Calculated properties

1. clean m-HfO2(-111), I atom (bonded to Hf, and to Hf of the surface; I-Hf 2.95 Å, I-surface Hf 3.03 Å) of intact adsorbed HfI4, 0.76 nm⁻² coverage: PBEsol ΔSCF on r2SCAN+rVV10 geometries (remark: not checked against measurements) I 3d5/2 XPS chemical shift referenced to the I atom bonded to Hf in the free HfI4 molecule -1.74 eV
2. clean Cu2O(111) surface, I atom (bonded to Cu of the surface) of reacted SiH2I2 (split into H2ISi (on Cu and O) and I (on Cu)), 0.81 nm⁻² coverage: HSE06 ΔSCF on r2SCAN+rVV10 geometries (remark: not checked against measurements; another termination may be more stable; the surface is metastable, as it has a lower form; includes a rearrangement of the slab; other products may be lower) I 3d5/2 XPS chemical shift referenced to the I atom bonded to Si in the free SiH2I2 molecule -2.30 eV
3. clean Ru(0001), I atom (bonded to Ti, and to 3 Ru of the surface; one of 2 alike) of intact adsorbed TiI4, 0.99 nm⁻² coverage: RPBE ΔSCF on r2SCAN+rVV10 geometries (remark: not checked against measurements; partly dissociated, with a bond stretched by over 18%; at best metastable, as a reacted form is lower) core-level I 3d5/2 binding-energy shift (relative to I bonded to Ti in gaseous titanium tetraiodide, after adding the adsorbate-free surface's work function) -1.06 eV
4. OH-terminated m-ZrO2(-111) (4.5 bridging OH nm⁻²), I atom (bonded to Zr of the surface; accepting 2 H bonds from O) of reacted HI (split into I (on Zr) and H (on O)), 0.75 nm⁻² coverage: HSE06 ΔSCF on r2SCAN+rVV10 geometries (remark: not checked against measurements; other products may be lower) I 3d5/2 XPS chemical shift referenced to the I atom bonded to H in the free HI molecule -3.85 eV
5. clean In0.5Ga0.5As(110) surface, I atom (bonded to In of the surface) of reacted SiH2I2 (split into H2ISi (on As) and I (on In)), 0.69 nm⁻² coverage: HSE06 ΔSCF on r2SCAN+rVV10 geometries (remark: not checked against measurements; the alloy is an ordered stand-in; other products may be lower) I 3d5/2 XPS chemical shift referenced to the I atom bonded to Si in the free SiH2I2 molecule -2.92 eV
6. bare w-ZnO(10-10), I atom (in H2ISi; bonded to Si, and to Zn of the surface) of reacted SiH2I2 (split into H2ISi (on O and Zn) and I (on Zn)), 0.75 nm⁻² coverage: PBEsol ΔSCF on r2SCAN+rVV10 geometries (remark: not checked against measurements; other products may be lower) I 3d5/2 XPS chemical shift referenced to the I atom bonded to Si in the free SiH2I2 molecule -0.88 eV